DFT results

When the reaction O-SiMe3* + ZrCl4 → O-ZrCl3* + SiMe3Cl (inhibitor's displacement; following O-H* + SiMe3(NMe2) → O-SiMe3* + HNMe2; the grafted Si is bonded to one O of the surface) on α-cristobalite SiO2(101) with 4.9 single silanols per nm² (1.63 nm² cell) is calculated with transition-state theory on r2SCAN+rVV10 (remark: not checked against measurements; a higher saddle may lie on the way), the lg(k/s⁻¹), adsorbed state → TS, at 400 °C is -2.5.